Calculated properties

At the r2SCAN meta-GGA level, Ag$_3$CuZn$_{12}$ in P4/mmm shows a density of states within about 0.4 eV of the Fermi level of 0.262 states/eV per atom.